DFT results

Q: What does TASK on r2SCAN+rVV10 geometries give for 2H-MoSe2:Re (P63/mmc, [Re] = 6.7×10²⁰ cm⁻³, 4.17% of Mo sites) (bulk layered crystal, periodic array of neutral dopants, at the undoped r2SCAN+rVV10 lattice, no spin-orbit coupling) (remark: the same calculation in HSE06 missed its lab check)?
A: The calculated energy gap change of the dopant-free host with an equal number of excess electrons in a homogeneous neutralizing background is -0.007 eV.

Task: estimate the r2SCAN on r2SCAN+rVV10 geometries result for 2H-WSe2 (P63/mmc) with Br on 1% of the Se sites (3.2×10²⁰ cm⁻³) (bulk layered crystal, periodic array of neutral dopants, at the undoped r2SCAN+rVV10 lattice, no spin-orbit coupling) (remark: the same calculation in HSE06 missed its lab check).
Answer: calculated energy gap change of the dopant-free host with an equal number of excess electrons in a homogeneous neutralizing background -0.001 eV, m*_opt (undoped host + jellium, same electron concentration) 0.544 m_0 and unscreened ħω_p (undoped host, same electron count, jellium background) 0.904 eV